Computed values

| Crystal | Space group | System | Functional | Result |
|---|---|---|---|---|
| Na2LiRhH6 | P-3m1, no. 164 | (0001)-plane biaxial strain: -0.8% | HSE | strain perpendicular to the (0001) plane -0.136 % |
| AuLi2Zn | F-43m, no. 216 | - | LAK | electronic DOS in a window of about ±0.2 eV centered on the Fermi energy 0.318 states/eV per atom; average Fermi velocity 9.598 10⁵ m/s |
| CrZnAl2 | I-4m2, no. 119 | - | PET-OMat-S (machine-learned potential) | G_VRH 62.54 GPa; Hill Young's modulus E_H 162.5 GPa; stiffness matrix element C11 191.6 GPa; stiffness matrix element C12 171.3 GPa; stiffness matrix element C13 63.21 GPa; stiffness matrix element C33 242.3 GPa |
| Nb2TiNi | P4mm, no. 99 | - | HSEsol | calculated E_g 0.00 eV |
| delafossite ScCuO2 | R-3m, no. 166 | - | GGA-PBEsol | stiffness matrix element C33 392.2 GPa; stiffness matrix element C44 18.54 GPa; Poisson's ratio (Voigt–Reuss–Hill average) 0.359 |
| Sn2PbSi | P-6m2, no. 187 | - | GGA-PBEsol | cell volume per atom 32.0 Å^3/atom |
| Li2HgSiSe4 | I-4, no. 82 | - | DFT-LDA | formation energy per atom -0.72 eV per atom |
| CaCuTeF | P4/nmm, no. 129 | (001)-plane biaxial strain: +0.75% | GW (G0W0@HSE06) | calculated E_g 2.82 eV |
| Ba2Ir2RhAuB4 | C222, no. 21 | - | GGA-PBEsol | K_0 102 GPa |
| InB4NAs4 | R3m | -1.2% biaxial strain in the (10-10) plane | vdW-DF2 | cell volume per atom 15.1 Å^3/atom |
| Sr2AsCl | R-3m, no. 166 | - | vdW-DF2 | lowest zone-center optical phonon frequency (negative if imaginary) 81.32 1/cm |
| CaWO4 | I41/a | +2.25% shear strain between [110] and [001] | mTASK | calculated E_g 5.52 eV |